scheelite-type VLuO4 in I41/a, germanium dopant on a vanadium site, 1 in 4
functional: BEEF-vdW
remark: doubtful: it includes the strain energy of another functional's geometry
substitution energy: 4.57 eV

CaAu2AgZn2 in P-3m1, Ga substituting for Zn, 1 in 12
functional: r²SCAN
substitution energy: -0.17 eV